1. Sb2Ga3As5 (Imm2): PBEsol direction-averaged hole mass mh (harmonic mean) 0.262 m_0
2. hexagonal GeHf₃Si₂Zr₃ (P6̄2m, #189): HSE06 (remark: doubtful: it includes the strain energy of another functional's geometry) formation energy from the elements -0.8 eV/atom
3. Zr2TiC2 (P4/mbm): r2SCAN cell volume per atom 13 A^3/atom
4. trigonal AgAu₂In₂Pd (P3m1, #156): PBEsol cell volume per atom 18 A^3/atom
5. trigonal NbS₃Se₅W₃ (P3m1, #156), at p = 2 GPa: LDA density of states N(E) averaged over approximately EF ± 0.4 eV 0.230 states/eV per atom
6. Nb5MoCo4 (P4/mmm), -0.5% biaxial strain in the (001) plane: PBEsol density of states N(E) averaged over approximately EF ± 0.2 eV 1.139 states/eV per atom, energy relative to the unstrained structure 1.065 meV atom⁻¹, average in-plane stress (tensile positive) -1.943 GPa
7. rhombohedral KS₂Sm (R3̄m, #166): r2SCAN formation energy from the elements -2.0 eV/atom
8. As2S2Te (R3m): DD-r2SCANH calculated bandgap 1.1 eV
9. tetragonal FeN (I4/mmm, #139): rMS-RPBEl magnetization M 0.0 μB per atom
10. orthorhombic CoCsS₂ (Immm, #71), (100) biaxial strain, ε∥ = -2.25%, ε⊥ = 0: PET-OMat-S (machine-learned potential) (remark: doubtful: it relaxed to a cell whose proportions differ from the given one's by over 8%) energy relative to the unstrained structure 4.136 meV atom⁻¹, average in-plane stress (tensile positive) -1.017 GPa
11. tetragonal CSe₂ (P4₂/mnm, #136), at p = 3 GPa: r2SCAN+rVV10 cell volume per atom 24 A^3/atom
12. rhombohedral BiTh (R3̄m, #166), uniaxial [0001] strain of +2%: OFR2 cell volume per atom 30 A^3/atom